Ga4O9V2 (C2/m) by r2SCAN+U → heat of formation -2.3 eV per atom
PdSbSr (P-6m2) by r2SCAN+rVV10 → heat of formation -1.0 eV per atom